DFT results

At the RPBE on r2SCAN geometries level, Al on Cu's site at the top of the slip by 1/2[1-10] on (110) in Cu (Fm-3m) (remark: not checked against measurements) shows a segregation energy (on the site nearest the fault plane, negative if bound) of 0.009 eV and a segregation energy (on the lowest site near the fault, negative if bound) of -0.073 eV.

At the r2SCAN level, interstitial H (charge 0; as H on metal; nearest metals Ga at 1.8 Å, Ga at 2.2 Å, Ga at 2.6 Å, Ga at 2.8 Å and Ga at 3.4 Å) in Ga$_{2}$O$_{3}$ in the amorphous state (remark: not checked against measurements; a learned potential made the glass; this form is never the stable one in HSE06) shows a standard deviation of the whole ESR pattern from In, Ga and H hyperfine splittings of 19.0 mT, a standard deviation of the whole ESR pattern from In, Ga and H hyperfine splittings (without the nucleus that adds most) of 8.8 mT and a participation ratio of the spin (as a share of a cell of about 180 atoms) of 0.019.

According to HISS, a hafnium monovacancy in zircon-type hafnium orthosilicate (total spin moment of 0 μB in the -2 charge state and 1 μB in the -3 charge state) (remark: a lower electronic state was found; one charge is never the lowest (negative U); such values missed their lab check) has a relaxation energy (charge -2, from the geometry of charge -3) of 3.53 eV and a relaxation energy (charge -3, from the geometry of charge -2) of 5.37 eV.

At the PBEsol ΔSCF on r2SCAN+rVV10 geometries level, a Hf atom (in C9H21HfO3; bonded to 3 O, and to 2 O of the surface) of the adsorbed product of the step O-H* + Hf(OiPr)4 → O-Hf(OiPr)3* + iPrOH on monoclinic HfO$_{2}$($\bar{1}$11) hydroxylated to 2.3 bridged and 2.3 terminal OH groups/nm² (adsorbed at an areal density of 0.76/nm²) (remark: its lab check passed, but had no case like this; the product may have lower forms; less sure for a transition metal in a compound) shows a core-level Hf 4f7/2 binding-energy shift (relative to the substrate's own line) of -0.06 eV.

According to r2SCAN+rVV10//rev-vdW-DF2, the reaction Ru(CH2CHCH2)2(cod)(g) + 28 N2O(g) → Ru(s) + 14 CO2(g) + 11 H2(g) + 28 N2(g) (cod: 1,5-cyclooctadiene) (remark: this method missed its lab check, putting depositions too far uphill) has an electronic reaction energy of -64.82 eV, a reaction free energy with each gas at 1 bar (200 °C) of -84.30 eV, a reaction free energy with each gas at 1 bar (300 °C) of -87.68 eV and a reaction free energy with each gas at 1 bar (400 °C) of -91.13 eV.

According to PBEsol on rescaled r2SCAN geometries, a free-standing (110) nanofilm (thickness 2.23 nm) of nickel monoaluminide (Pm$\bar{3}$m) (11 monolayers) (remark: not checked against measurements) has an excess energy over the bulk crystal (0 K) of 0.119 eV/atom and an excess energy per nominal surface area (0 K) of 1.81 J/m².

According to r2SCAN+rVV10, a freestanding (111)-oriented monoclinic ZrO$_{2}$ (P21/c) thin film with a thickness of 2 cation layers (lattice relaxed parallel to the surface, original as-cut areas, both faces bare) (remark: this method missed its lab check; the film left that phase as it relaxed, and what it became depends on the search) has a change from the bulk in the spacing between cation layers 1 and 2 (counted from the surface, mean of both faces) of 7.9 %.

According to ωB97M-V//ωB97X-D3(BJ), gaseous AsI3 (name: arsenic triiodide) has a change in the cation's energy on relaxing from the neutral's geometry of -0.29 eV and a change in the anion's energy on relaxing from the neutral's geometry of -0.94 eV.

According to ωB97M-V//ωB97X-D3(BJ), gaseous GeFI3 (name: fluorotriiodogermane) (remark: not checked against measurements) has an adiabatic ionization energy of 9.53 eV and an adiabatic electron affinity of 2.54 eV.

At the r2SCAN+rVV10 level, the reaction Si-C + CH3OH → Si-OCH3 + H-C of one molecule with one Si-C bond in hydrogenated amorphous silicon carbonitride (SiCN:H) with 39% H (modelled as Si36N22C28H54) (at one 1.9 Å bond picked as typical, with the attacked Si bonded to 1 N and 3 C, and the leaving C to 1 H and 3 Si at angles of 104°, 110° and 121° to the bond) (remark: not checked against measurements; the glass is a bond-switching model) shows an energy of the molecule beside the bond before it reacts (relative to the free gas and the empty glass) of -0.54 eV.

According to rev-vdW-DF2, HF adsorbed on θ-TaN(0001) whose next N layer is fully replaced by NH (adsorbed without dissociation, 1.12/nm²) (remark: not checked against measurements; an idealized termination) has an adsorption energy (negative if bound) of -0.39 eV.

At the ωB97M-V/SMD//B3LYP-D4 with no outer waters level, the reaction of [Cd(H$_{2}$O)$_{7}$]²⁺ with C$_{6}$H$_{4}$N$_{3}$⁻ in water to give [Cd(C$_{6}$H$_{4}$N$_{3}$)(H$_{2}$O)$_{5}$]⁺ and 2 H$_{2}$O (ligand, in any protonation state: benzotriazole) (remark: this method missed its lab check; the method's mean absolute error on like measurements is 8.1 log units) shows a log10 of the binding constant at 25 °C of 7.9 and a standard Gibbs energy of reaction at 25 °C of -45.4 kJ/mol.

At the PBEsol ΔSCF on r2SCAN+rVV10 geometries level, an F atom (bonded to C; F-C 1.38 Å; one of 2 alike) of intact adsorbed hexafluorobutadiene on bare α-Al2O3(0001) (coverage 0.73 per nm²) (remark: not checked against measurements) shows a core-level F 1s binding-energy shift (relative to F bonded to C in gaseous C4F6, 1.31 Å from its heavy neighbour) of -3.60 eV.

At the ωB97M-V//ωB97X-D3(BJ) level, the gas-phase ion-pair formation e⁻ + Ir(SiH3) → Ir⁻ + SiH3⁺ + e⁻ (remark: not checked against measurements) shows a thermochemical threshold energy at 0 K of 9.61 eV.

At the detailed balance with unit sticking on r2SCAN+rVV10//rev-vdW-DF2 level, NbCp(CO)4 adsorbed on Si-terminated NbSi2(10-12) (remark: the same calculation in rev-vdW-DF2 missed its lab check on binding energies; some starts fell apart, so it may be short-lived) shows a log10 of the desorption rate constant in s⁻¹ (200 °C) of 1.4, a log10 of the desorption rate constant in s⁻¹ (300 °C) of 4.6 and a log10 of the desorption rate constant in s⁻¹ (400 °C) of 6.7.

At the scalar-relativistic r2SCAN level, an isolated pair of neutral Li and Ru atoms (lowest electronic state found, positive if the Ru end is positive) shows a dipole moment (0.35 Å apart) of 1.23 D, a dipole moment (0.4 Å apart) of 1.29 D, a dipole moment (0.45 Å apart) of 2.15 D, a dipole moment (0.5 Å apart) of 2.37 D, a dipole moment (0.6 Å apart) of 2.70 D and a dipole moment (0.7 Å apart) of 2.80 D.

At the r2SCAN level, interstitial H in amorphous In-Ga-Zn oxide (In:Ga:Zn = 10:1:1) (charge +1, as a hydroxyl whose O is bonded to In at 2.23 Å, In at 2.35 Å, In at 2.41 Å, with the next O 2.29 Å from H) (remark: a learned potential made the glass; this method's wavenumbers just missed their lab check) shows a harmonic O-H stretch wavenumber of 3636 cm-1, a O-H bond length of 0.971 Å and a Bader charge of H of 0.56 e.

At the HSE06 on r2SCAN geometries level, a Ga atom (bonded to 4 O; 3.70 Å from the defect) at an O vacancy holding one H (charge +1; as H on metal; the missing O was bonded to 2 In and 1 Ga; nearest metals Ga at 1.8 Å, In at 2.2 Å, In at 3.0 Å, Ga at 3.7 Å and Ga at 3.7 Å) in InGaZnO$_{4}$ in the amorphous state (remark: such values missed their lab check; a learned potential made the glass) shows a quadrupole coupling C_Q of ⁷¹Ga of -15.2 MHz.

According to PBEsol ΔSCF on r2SCAN+rVV10 geometries, a Cl atom (bonded to Ta; Cl-Ta 2.27 Å; one of 3 alike) of gaseous tantalum pentachloride (TaCl5) (in the isolated-molecule limit) (remark: its lab check passed, but lacked some of these elements) has a core-level Cl 2p3/2 binding energy (from the vacuum level, calibrated to one measured line) of 206.23 eV and a core-level Cl 2p3/2 binding-energy shift (relative to Cl bonded to H in gaseous HCl) of -1.16 eV.

At the r2SCAN+rVV10 level, the ligand transfer F* + Al(CH3)3 → CH3* + AlF(CH3)2, which hands CH3 to the added Al atom (originally bonded to 5 F) on α-AlF$_{3}$(01$\bar{1}$2) + 1 AlF$_{3}$ (1.92 nm^2 surface supercell) (remark: not checked against measurements) shows an adsorption energy before reaction (negative if bound) of -1.96 eV, a reaction energy (from the separated reactants to the separated products) of -0.31 eV, a reaction energy (from the separated reactants to the adsorbed products, before desorption) of -2.48 eV and a desorption energy of the gaseous product of 2.17 eV.

At the DD-r2SCAN level, a vacancy of C next to a vacancy of C in 4H-SiC (P63mc) (on the quasi-cubic site of C and the quasi-cubic site of C, net spin 1 μB at charge +1 and 0 μB at charge 0) (remark: such values missed their lab check) shows an emission width at 0 K (electron capture at charge +1) of 0.41 eV and an emission width at 0 K (hole capture at charge 0) of 0.39 eV.

At the r2SCAN+rVV10 level, single Cr atom on freestanding 1T-SnS$_{2}$ monolayer with one S vacancy in the top S layer (activated state for permeation through the membrane) shows a deformation energy of the sheet of 2.98 eV.

At the r2SCAN+rVV10 level, CHF$_{3}$ on defective single-layer MoS$_{2}$ (unsupported), with 1 in 16 S sites of the top S layer vacant (adsorbed without dissociation, 0.72/nm²) shows a shortest nonbonded distance from adsorbate H to surface S of 3.10 Å, a largest change in C-F bond length on adsorption of 0.006 Å and a largest change in C-H bond length on adsorption of 0.001 Å.

At the rev-vdW-DF2 level, the reaction Ni(dmap)2* → Ni(CH3N(CH2)CH2CH(CH3)O)(dmap)* + H* on Ni-terminated δ-Ni2Si(100) (axes b < a < c) (dmap: 1-dimethylamino-2-propoxide) shows a C-H distance in the transition state (breaking bond) of 1.58 Å, a magnitude of the transition state's imaginary frequency (rigid slab) of 729 cm-1, a net Bader charge on the adsorbate in the transition state of -0.20 e and a zero-point correction to the forward barrier of -0.17 eV.

According to r2SCAN+rVV10 on rescaled rev-vdW-DF2 geometries, C in place of one Si atom 4.2 Å below the Ru/Si-terminated CsCl-type RuSi(110) surface (C relaxes off the site) (remark: the same calculation in rev-vdW-DF2 missed its lab check on pure metals) has a substitution energy (C taken from gaseous CH4 minus 2 H2, Si returned to solid Si) of 4.35 eV.

At the r2SCAN level, an O3≡Si• dangling bond near the SiO$_{2}$/Si(111) interface (4.8 Å into the amorphous SiO2 from interface 2, total charge 0, reaction: Si• + H2 → Si-H + H) (remark: one path at one site in one model; only H's modes are counted; the same calculation in HSE06 missed its lab check) shows a zero-point correction to the forward barrier (with hydrogen) of -0.131 eV, a zero-point correction to the forward barrier (with deuterium) of -0.093 eV, a zero-point correction to the reverse barrier (with hydrogen) of -0.045 eV, a zero-point correction to the reverse barrier (with deuterium) of -0.032 eV, a zero-point correction to the reaction energy (with hydrogen) of -0.086 eV and a zero-point correction to the reaction energy (with deuterium) of -0.061 eV.

At the r2SCAN+rVV10//rev-vdW-DF2 level, the splitting of adsorbed SiHBr$_{3}$ into adsorbed SiHBr$_{2}$ and one bromine adatom on the silicon-terminated (210) face of TiSi (axis lengths b < c < a) (remark: the same calculation in rev-vdW-DF2 missed its lab check; it probably has a faster way to split) shows an activation barrier from the adsorbed reactant of 0.19 eV and an energy of the transition state relative to the gas-phase reactant of -1.54 eV.

At the HSE06 on r2SCAN+rVV10 geometries level, P42/nmc tetragonal Hf$_{0.5}$Zr$_{0.5}$O$_{2}$, Ca on 3.12% of cation sites, compensating O vacancies on 1.56% of O sites (epitaxially strained to the (001) plane of the polar phase at -1% biaxial strain, in its own lowest-energy orientation, single Zr$_{16}$Hf$_{15}$CaO$_{63}$ SQS) (remark: not checked against measurements) shows a highest filled level relative to the polar Pca21 film's (aligned at the anions) of -0.04 eV and a lowest empty level relative to the polar Pca21 film's (aligned at the anions) of 0.43 eV.

According to RPBE//rev-vdW-DF2, WO(OH)* dissociation to WO$_{2}$* + H* at the (110) surface of tungsten (remark: this method puts whole depositions too far uphill) has a reaction energy (each species adsorbed separately) of -0.73 eV.

At the r2SCAN level, a Zn atom (bonded to 4 O at 1.91 to 2.03 Å) in amorphous oxide with a metal composition of In:Ga:Zn = 2:1:2 (defect-free, melt-quenched sample 3) (remark: such values missed their lab check; a learned potential made the glass) shows a quadrupole coupling C_Q of ⁶⁷Zn of 8.4 MHz and a field-gradient asymmetry η of 0.88.

At the transition-state theory on optB88-vdW//r2SCAN+rVV10 (no better than guessing on published processes) level, the initial uptake of bis(ethylcyclopentadienyl)ruthenium after the inhibitor trichloro(propyl)silane (100 Pa; a layer with a one-molecule gap in each cell wherever it stays) on clean TiN(100) slab versus an a-Si$_{3}$N$_{4}$ slab with mixed termination (4.3 NH$_{2}$ + 4.3 NH per nm²) (p$_{precursor}$ = 10 Pa) (remark: r2SCAN+rVV10 missed its lab check on sticking probabilities; first steps on ideal surfaces, not a film's selectivity; one patch of a glass that a learned potential made; the slab has a lower form; this approach missed its lab check on selectivity; uptake on TiN(100) may be too low) shows a log10 of the uptake rate on TiN(100) over that on Si3N4 (150 °C) of 36.2.

At the rev-vdW-DF2//r2SCAN+rVV10 level, the reaction C4H12NOSi* + H2 → C4H13NOSi + H* at a full inhibitor layer of bis(dimethylamino)dimethylsilane (bound by SiMe2(NMe2)2 + H* → SiC4H12N* + C2H7N; 3.1 per nm²) on amorphous Ta2O5 with 4.7 OH per nm² (1.27 nm² cell) (remark: r2SCAN+rVV10 missed its lab check on layers' densities and losses; one patch of a glass that a learned potential made; the slab has a lower form) shows a reaction energy (from the separated reactants to the adsorbed products) of 1.29 eV, a reaction energy (from the separated reactants to the separated products) of 2.02 eV and a desorption energy of the gaseous product of 0.73 eV.